Computed values

At the r²SCAN level, LiN2V (No. 26) (non-spin-polarized) shows a volume of 10.1 Å³ per atom. According to r²SCAN+U, O4TcTi (No. 1) has a largest atomic moment of 1.63 μB, a magnetisation of 0.00 T and a lead of parallel spins over the best other order of -102 meV per magnetic atom. According to r²SCAN, Al2B3Mn3 (No. 63) has a formation energy of -0.36 eV per atom. According to r²SCAN, Ti3Cr2Ga3O (P63/mcm) has a volume of 13.6 Å³ per atom. According to GGA-PBEsol, an OZr3(10-10) slab (No. 191) has a surface energy of 1.58 J/m². At the r²SCAN level, CuIn5Sr (No. 65) shows a volume of 25.5 Å³ per atom. According to r²SCAN, tricobalt boride (No. 82) has a net magnetic moment of 1.13 μB per atom. Measurements on Co3B (Pnma) find a saturation moment per atom of 0.84 μB (printed per 3d atom). At the DD-r²SCANH with spin-orbit coupling level, tetragonal thallium indium selenide shows an excess of the least direct gap over the band gap by DD-r2SCANH of 0.00 eV.